{"compound": "scandium sesquioxide (Sc2O3)", "space_group": "P-3m1, No. 164", "system": "(0001) slab, 16.6 Å film", "method": "PBE", "remark": "doubtful: it includes the strain energy of another functional's geometry", "surface energy [J/m2]": 0.36}
{"compound": "CTe2Ti2", "space_group": "I4/mmm, No. 139", "system": "phosphorus atom occupying a tellurium lattice site, 1 in 10", "method": "r2SCAN+rVV10", "density of states within about 0.4 eV of the Fermi level [states/eV per atom]": 0.526}
{"compound": "Ruddlesden-Popper Ba2O4Zr", "space_group": "I4/mmm, No. 139", "system": "(001) slab, 13.4 Å film", "method": "vdW-DF-cx", "electron affinity [eV]": 0.38}
{"compound": "calcium lead iodide (Ca3PbI8)", "space_group": "P-3m1, No. 164", "method": "r2SCAN+rVV10", "energy of mixing from PbI2 and CaI2 in the P-3m1 structure [meV/atom]": 0.532}